compound & space group & system & functional & remark & result \\
\hline
AuAl$_2$ (purple plague) & #225 & He$_{i}$ migration, He kick-out mechanism on the Al sublattice, rate-limiting saddle for three-dimensional diffusion, 1 Al and 1 Au around He, host Al relaxed off-site & r2SCAN & - & Bader charge on He -0.12 e; helium atomic volume V from Bader partitioning 5.8 Å3 \\
amorphous La2Si2O7 & - & one He atom, at one cell's lowest site, centred 2.96 Å from the nearest atom of the undisturbed glass, closest contact He to La 2.96 Å, at rest & r²SCAN+rVV10 & a learned potential made the glass & Bader charge on He -0.02 e; maximum displacement d$_{max}$ of any glass atom 0.02 angstrom; deformation energy of the glass 0.00 eV \\